DFT results

Ca on Ga's site in ZnInGaO4 in R3m (ordered model, charge -1, no free-carrier scattering, averaged over directions) was studied in HSE06 (partly with r2SCAN force constants) + T-matrix and Boltzmann transport (remark: the same calculation in r2SCAN missed its lab check on dopants that give free carriers; the defect's scattering is probably a little low; the real, disordered material conducts heat much less well), where its threshold defect concentration (lowering the lattice thermal conductivity at 300 K by 10%) equals 9.7e+19 cm⁻³.
Within DD-r2SCAN, the Rh interstitial in corundum (aluminum(III) oxide) (net spin 0 μB at charge +3 and 1 μB at charge +2, in a metastable form at charge +3) (remark: such barriers missed their lab check, and real ones can be far lower) is found to have a classical capture barrier from the configuration-coordinate curves (hole capture at charge +2) of 1.05 eV and a Marcus capture barrier (hole capture at charge +2) of 0.80 eV.